DFT results

Os [P63/mmc], Mn migration by the vacancy mechanism, on Os's site, paired with a vacancy of Os
functional: DFT (r2SCAN)
remark: this method missed its lab check on differences between solutes
diffusion activation energy at the equilibrium vacancy concentration: 6.15 eV
Ea for diffusion at constant cv: 2.88 eV

Au [Fm-3m], vacancy-mediated Li diffusion, on Au's site, paired with a vacancy of Au
functional: optB86b-vdW on r²SCAN geometries
remark: the same calculation in r2SCAN missed its lab check on differences between solutes
diffusion activation energy at the equilibrium vacancy concentration: 1.23 eV
Ea for diffusion at constant cv: 0.61 eV